[r2SCAN+rVV10//rev-vdW-DF2] elementary step cyclo[CH2CH2CH2CHCH]* → cyclo[CH2CH2CHCHCH]* + H* on the Mo(110) surface (remark: the same calculation in rev-vdW-DF2 missed its lab check): Ea from the adsorbed reactant = 0.33 eV, saddle-point energy with respect to the gaseous reactant = -1.76 eV
[optB88-vdW//rev-vdW-DF2] the reaction CH2CHCHCH2O* → CH2CHCHCH2* + O* on Ru(10-11) (remark: the same calculation in rev-vdW-DF2 missed its lab check): Ea from the adsorbed reactant = 0.74 eV